Simulation summary

Q: What does MACE-MPA-0 (machine-learned potential) give for monoclinic ordered PbZnS<sub>0.5</sub>Se<sub>1.5</sub> [Cm]?
A: The formation energy is -0.48 eV/atom.

Q: What does r²SCAN give for Ni9ZnSb2 [I4/mmm] (I4/mmm order with 67% unlike pairs)?
A: The formation energy is -0.11 eV/atom.

Q: What does SevenNet-0 (machine-learned potential) give for Ta6AlGa [P-4m2]?
A: The formation energy is -0.16 eV/atom.

Q: What does r²SCAN give for cubic LaP<sub>2</sub> [Fm-3m]?
A: The formation energy is -0.38 eV/atom.